Simulation summary

## SnBrI [P3m1]
optB88-vdW results
bulk modulus: 16 GPa

## LaGa3 [Pm-3m]
PET-OMat-S (machine-learned potential) results
bulk modulus: 60 GPa